Simulation summary

compound & space group & system & method & remark & E$_{form}$ [eV] \\
\hline
In$_{2}$PSb & P3m1, trigonal & neutral phosphorus vacancy, 36-atom cell, from the pure elements & PBE & - & 1.7 \\
SnGeSiN$_{4}$ & Pm, monoclinic & neutral germanium on the tin site (site 1 of 2), 28-atom cell, from the pure elements & r²SCAN & - & -1.6 \\
ZrSiC2 & P3m1 & neutral C vacancy (next to 1 Si and 3 Zr), 32-atom cell, from the pure elements & LDA & doubtful: it includes the strain energy of another functional's geometry & 1.2 \\
CdO & Imm2 & neutral O vacancy, under -1% of biaxial strain in the (110) plane, 32-atom cell, O-rich & PBEsol & - & 2.3 \\
Ge$_{2}$Sb$_{4}$Se$_{3}$Te$_{5}$ & - & neutral tellurium vacancy (site 1 of 5) in a sheet, 28-atom cell, from the pure elements & SCAN & doubtful: it includes the strain energy of another functional's geometry & 1.4 \\
AuAg3 & Cmmm & neutral Ag-on-Au antisite, 32-atom cell, Au-rich & AM05 & doubtful: it includes the strain energy of another functional's geometry & 0.1 \\
In$_{4}$Ca$_{4}$SbAs$_{3}$ & R3m, rhombohedral & neutral antimony on the calcium site (site 1 of 2), 24-atom cell, from the pure elements & PET-OMat-S (machine-learned potential) & - & 2.6 \\
In8TeSSe6 & Cm & neutral Te interstitial, 32-atom cell, from the pure elements & LDA & doubtful: it includes the strain energy of another functional's geometry & 1.2 \\